Calculated properties

| crystal | space group | case | functional | remark | result |
|---|---|---|---|---|---|
| ScAlCO | P63mc | - | hybrid DFT (HSE06) | - | calculated least direct gap 3.47 eV; density 3.59 g/cm³; energy above competing phases -30 meV/atom |
| NiGeO₃ | R3c | - | r²SCAN+U | without scattering by spins | lattice thermal conductivity along a at 300 K by the Boltzmann equation in r2SCAN+U 16.81 W/(m K); lattice thermal conductivity along b at 300 K by the Boltzmann equation in r2SCAN+U 16.81 W/(m K); lattice thermal conductivity along c at 300 K by the Boltzmann equation in r2SCAN+U 19.73 W/(m K); lattice thermal conductivity in its best direction at 300 K by the Boltzmann equation in r2SCAN+U 19.73 W/(m K); mean lattice thermal conductivity with one isotope of each element at 300 K by the Boltzmann equation in r2SCAN+U 18.19 W/(m K) |
| orthorhombic copper cadmium germanium sulfide | - | temperature: 300, mass of: Ge, mass: 28.1 | Boltzmann equation in r²SCAN, with Ge's mass set to 28.1 | - | mean lattice thermal conductivity at 300 K by the Boltzmann equation in r2SCAN, with one element's mass changed 4.34 W/(m K); lattice thermal conductivity in its best direction at 300 K by the Boltzmann equation in r2SCAN, with one element's mass changed 4.77 W/(m K); lattice thermal conductivity in its worst direction at 300 K by the Boltzmann equation in r2SCAN, with one element's mass changed 3.59 W/(m K); ratio of the best direction's lattice thermal conductivity to the worst's at 300 K by the Boltzmann equation in r2SCAN, with one element's mass changed 1.33; mean lattice thermal conductivity with one isotope of each element at 300 K by the Boltzmann equation in r2SCAN, with one element's mass changed 4.41 W/(m K); mean width of the phonons, as a share of their frequency, at 300 K by the Boltzmann equation in r2SCAN, with one element's mass changed 3.11 % |
| Lu₂(CN₂)₃ (lutetium carbodiimide) | R-3c | - | hybrid DFT (HSE06) | - | net moment 0.0 μB/atom |
| RbY₃Te₄ | P6₃/mmc | - | r²SCAN+rVV10 | - | shear modulus 20 GPa; Young's modulus 52 GPa |
| Ca₂Ge₃O₈ | C2/m | - | the Bethe-Salpeter equation for an X-ray absorption spectrum (on r²SCAN's bands) | at one of O's 3 sites | cross-section at the first peak of the O K edge by the Bethe-Salpeter equation 1.61 Mb |
| Sc3InS6 | C2/c | - | r²SCAN+rVV10 | - | bulk modulus 59 GPa |
| double perovskite Cs₂AgAsCl₆ | - | - | G0W0 from r²SCAN | - | electrons' onset of fast impact ionisation by G0W0 7.6 eV; calculated band gap by G0W0, as the ionisation rates use it 2.43 eV; holes' onset of fast impact ionisation by G0W0 5.3 eV; lifetime of electrons 15 eV above the conduction bottom by G0W0 1.48 fs |